Crystal & Symmetry & System & Method & Minimum phonon frequency over Γ-point optical modes and cell-doubling zone-boundary modes (PBEsol) [1/cm] \\
\hline
KLa2CuSeS3 & Cmcm & element: K & DFT (PBEsol) & 22 \\
Ac2CuRbSe3Te & Cmcm, no. 63 & element: Rb & DFT (PBEsol) & 16 \\
CsTe3YZn & Cmcm, no. 63 & element: Cs & DFT (PBEsol) & 11 \\
Cs3KTe2 & Cmcm, no. 63 & element: Cs & DFT (PBEsol) & -11 \\